According to RPBE//rev-vdW-DF2, CHCHC on (131)-oriented C54 TiSi2 with a mixed Si/Ti terminating layer (crystal axes chosen so that a < b < c) (remark: the same calculation in rev-vdW-DF2 missed its lab check) has a formation energy (against CH4(g) and H2(g)) of 4.06 eV.

At the rev-vdW-DF2 level, CH3CHCH2N(CH3)CH3 adspecies on the Al termination of CuAl2(001) (theta phase) (remark: this method missed its lab check) shows a formation energy (against CH4(g), NH3(g) and H2(g)) of 2.89 eV.

At the r2SCAN+rVV10//rev-vdW-DF2 level, CH3NC(CH2)NCH2 adsorbed on the (111) facet of NiSi2 with Si as the terminating layer (remark: the same calculation in rev-vdW-DF2 missed its lab check) shows a formation energy (against CH4(g), NH3(g) and H2(g)) of 4.63 eV.

At the HSE06 (relaxed in HSE06) level, interstitial O in amorphous In-Ga-Zn oxide (In:Ga:Zn = 1:3:2) (at a site where it rests at charge 0 as a peroxide ion, with O bonded to Ga at 1.87 Å, Zn at 2.03 Å, and O bonded to Zn at 2.13 Å, In at 2.20 Å, Fermi level at the conduction band minimum, against ½O2) (remark: a learned potential made the glass; not checked against measurements, and a related check on crystals missed; one site in one model; includes a lasting rearrangement of the glass) shows a formation energy (charge 0) of 0.84 eV.

At the HISS level, nitrogen substituting for oxygen in amorphous indium zinc oxide with In:Zn = 5:1 (O site with original O–In bond lengths of 2.08, 2.13, 2.17 and 2.27 Å, E_F at the CBM, referenced to ½N2 and ½O2) (remark: a learned potential made the glass; not checked against measurements, and a related check on crystals missed; a single hole may be bound too weakly; one site in one model) shows a formation energy (charge 0) of 5.21 eV.

At the optB88-vdW//rev-vdW-DF2 level, BCl adsorbed on Mo(110) (remark: the same calculation in rev-vdW-DF2 missed its lab check) shows a formation energy (against BH3(g), HCl(g) and H2(g)) of -2.33 eV.

According to HISS, the fluorine-on-oxygen substitutional defect in amorphous indium-gallium-zinc oxide (In:Ga:Zn molar ratio of 2:1:2) (Fermi level at the conduction band edge, reference states ½F2 and ½O2, oxygen site with original nearest neighbors Ga (1.90 Å) and Zn (2.05, 2.05, 2.05 Å)) (remark: a learned potential made the glass; not checked against measurements; one site in one model) has a formation energy (charge +1) of -0.71 eV.

At the r2SCAN+rVV10//rev-vdW-DF2 level, atomic Sc adsorbed on Al/Sc-terminated Al3Sc(111) precovered with 10.3 N per nm² (surface cell area 1.16 nm²) (remark: the same calculation in rev-vdW-DF2 missed its lab check on clean surfaces; the surface itself rearranges; may include a further rebuilding of the surface) shows a formation energy (against Sc(s)) of -2.04 eV and a change in adsorption energy from the clean surface (positive if weaker) of -2.44 eV.